Q: What does a test of r2SCAN+U's magnetic order (no splitting calculated) give for MnFeF6 [P2/c]?
A: The HSE06 mean altermagnetic band splitting is 0.000 eV.